compound	case	functional	Bader charge of Sc (average) [e]	Bader charge of Hf (average) [e]	Bader charge of V (average) [e]	Bader charge of O (average) [e]
Sc/V co-doped orthorhombic Pbcn HfO2 with 3.12% Sc and 3.12% V on the cation sites	relaxed lattice parameters and positions (zero stress), one Hf30ScVO64 SQS, no configurational averaging	r2SCAN+rVV10	2.14	2.74	2.39	-1.35